Computed values

When the gas-phase oxidative addition of HCl to Co(CH₂CHCH₂)(CO)₂ to form CoH(CH₂CHCH₂)Cl(CO)₂ is calculated with r2SCAN-D4//ωB97X-D3(BJ) (remark: the same calculation in ωB97M-V missed its lab check on transition metals' reaction enthalpies; a species has a lower, rearranged form; the path may end in a higher isomer of the product), the reaction enthalpy at 298 K is -42.0 kJ/mol.
When the gas-phase reaction MoO2Br2 + SiH4 → MoO2HBr + SiH3Br is calculated with r2SCAN-D4//PBE0-D3(BJ) (remark: not checked against measurements), the reaction enthalpy at 298 K is 66.5 kJ/mol.
We ran ωB97M-V//ωB97X-D3(BJ) on the gas-phase abstraction Mo(PhEt)2 + OH → Mo(cyclo[C(CHCH3)CHCHCHCHCH])(PhEt) + H2O (PhEt: ethylbenzene) (remark: this method missed its lab check on transition metals' reaction enthalpies) and found that its reaction enthalpy at 298 K is -120.8 kJ/mol, its Gibbs energy of reaction at 100 °C and 1 bar is -129.5 kJ/mol, its Gibbs energy of reaction at 200 °C and 1 bar is -132.0 kJ/mol, its Gibbs energy of reaction at 300 °C and 1 bar is -134.7 kJ/mol and its Gibbs energy of reaction at 400 °C and 1 bar is -137.3 kJ/mol.
We ran ωB97M-V//PBE0-D3(BJ) on the gas-phase reaction Al(C2H5)2Cp → Al(C2H5)2 + Cp (remark: not checked against measurements) and found that its reaction enthalpy at 298 K is 352.5 kJ/mol.